DFT results

stibnite Sb2S3 [Pnma], Sb_S, 4c site (0.38, 0.25, 0.56) / r2SCAN+rVV10 with HSE06 band edges / 0–0 transition energy for electron capture starting from charge state 0 0.99 eV / reorganization energy for electron capture by the q = 0 defect 0.39 eV / mean phonon energy of the q → q − 1 electron-capture transition with q = 0 21 meV / lower-bound Huang-Rhys factor for capture of an electron by the defect with charge 0 18.6 / classical CC-diagram barrier to nonradiative electron trapping by a defect of charge 0 0.23 eV / PL peak position for radiative electron capture by the 0 charge state 0.60 eV
2H-WSe2 [P63/mmc], Ga on W's site / DD-RSH-CAM (remark: further charges may be stable) / 0–0 transition energy for electron capture starting from charge state 0 0.93 eV / reorganization energy for electron capture by the q = 0 defect 0.08 eV / PL peak position for radiative electron capture by the 0 charge state 0.85 eV / emission linewidth at room temperature for electron capture by the 0 charge state 0.15 eV